LiPSe2 (Cc) by PET-OMAD-S (machine-learned potential) → enthalpy of formation -0.52 eV/atom
Cd3SeTe2 (Cm), Cm-ordered, unlike-pair fraction 44% by PET-OMAD-S (machine-learned potential) → enthalpy of formation -0.43 eV/atom
Fe4CoPtNi4 (Pm) by r2SCAN (remark: doubtful: it includes the strain energy of another functional's geometry) → enthalpy of formation -0.10 eV/atom
MoNi2Rh (P3m1) by vdW-DF-cx (remark: doubtful: it includes the strain energy of another functional's geometry) → enthalpy of formation 0.05 eV/atom